| Compound | System | Theory | Remark | ¹⁷O HFC principal value Aii (lowest in magnitude) [MHz] | ¹⁷O principal hyperfine coupling constant (middle by magnitude) [MHz] | Largest-magnitude principal value of the ¹⁷O hyperfine tensor [MHz] | A_iso^core(¹⁷O) [MHz] |
|---|---|---|---|---|---|---|---|
| m-HfO2 | Ni atom occupying a Hf lattice site, charge 0, spin 1, about C1 symmetry, nucleus: O with 3 Hf at 2.04 to 2.18 Å, 4.02 Å from the atom with the most spin | HSE06 | the ground state is unsure | -1.00 | -1.20 | -12.9 | 3.17 |